DFT results

[DFT (LDA)] NaCl-type MgO–CaO superlattice with (001) orientation, 1/1 periodicity in cation planes, stress-free P4/mmm structure, pseudocubic frame with a ≤ b (remark: the same calculation in PBEsol on the r2SCAN+rVV10 structure missed its lab check): clamped-ion permittivity ε∞,a = 3.68, ion-clamped dielectric constant along b = 3.68, electronic (ion-clamped) permittivity along c = 3.64
[ωB97M-V//ωB97X-D3(BJ)] the gas-phase dissociative ionization e⁻ + Me2SO2 → CH3SO2 + CH3⁺ + 2 e⁻, parent molecule: dimethyl sulfone (remark: not checked against measurements): thermochemical reaction threshold ΔE(0 K) = 12.74 eV
[rev-vdW-DF2] CH3C_ads on ruthenium (0001) (remark: this method missed its lab check): formation energy ΔEf with respect to gaseous CH4 and H2 = 0.80 eV
[rev-vdW-DF2] reaction TiCpCl* → Ti(Cp)* + Cl* on Al-terminated γ-TiAl(110) (remark: this method missed its lab check): forward barrier Ea,fwd, referenced to the adsorbed reactant = 0.45 eV
[PBE0-D3(BJ)//ωB97X-D3(BJ)] product complex for the gas-phase ligand-exchange reaction TiI4 + Al(CH3)3 → Ti(CH3)I3 + Al(CH3)2I, singlet state (remark: not checked against measurements): ΔH_298 with respect to the isolated reactants = -59.4 kJ/mol
[LAK on r²SCAN geometries] low-density a-InGaZnO4 model with ρ = 4.75 g·cm⁻³, O atom (bonded to 2 In and 2 Zn; 3.79 Å from the defect) at an O vacancy (charge 0; the missing O was bonded to 2 In, 1 Ga and 1 Zn; nearest metals Zn at 1.8 Å, Ga at 1.9 Å, In at 2.6 Å, In at 2.6 Å and Ga at 3.3 Å) (remark: such values missed their lab check; a learned potential made the glass): nuclear quadrupole coupling constant C_Q of ¹⁷O = 2.37 MHz
[HSE06 ΔSCF on r²SCAN+rVV10 geometries] hydroxylated monoclinic ZrO2(-111), with 4.5 bridging OH per nm², surface O atom (bonded to 3 Zr, and to Zr of the adsorbate; 1.0 Å below the adsorbate-free surface's top heavy atom) beside the adsorbed product of the step O-Zr(NMe2)3* + H2O → O-Zr(NMe2)2(OH)* + HNMe2 (earlier: Zr(NMe2)4 binds at O-H and loses NMe2 as HNMe2), coverage 0.75 per nm² (remark: its lab check passed, but had no case like this; the product may have lower forms): O 1s core ionization energy (relative to the vacuum level of the surface with no adsorbate, calibrated using one experimental peak) = 534.62 eV, EB(O 1s) − EB(substrate O 1s) = -0.01 eV
[RPBE//rev-vdW-DF2] elementary step CNH2* + * → CNH* + H* on Ni(111) (remark: not checked against measurements): ΔrE for separately adsorbed species = 0.16 eV
[r²SCAN+rVV10] an adatom of Al on free-standing monolayer 1T-SnSe2: stable defect charge q (EF = midgap) = 1 e
[B2GP-PLYP-D3(BJ)//ωB97X-D3(BJ)] gas-phase ion-pair formation e⁻ + SiBr(OMe) → SiBr⁺ + OCH3⁻ + e⁻ (remark: not checked against measurements): thermochemical reaction threshold ΔE(0 K) = 10.48 eV
[r²SCAN+rVV10] one tantalum atom on an unsupported, defect-free monolayer of 1T-PtS2, adsorbed state, 48-atom supercell of the sheet (remark: the spin state depends on the k-mesh): E_HOMO vs. vacuum level on the side with the atom = -5.28 eV, LUMO level, with the atom-side vacuum level as zero = -4.94 eV
[harmonic transition-state theory on optB88-vdW//rev-vdW-DF2] Cl* + SiH4* → HCl* + SiH3* on Si-terminated C54-structured TiSi2(111) (remark: the same calculation in rev-vdW-DF2 missed its lab check on barriers): log10 kb (s⁻¹ per site, unit coverages) at 300 °C = 9.2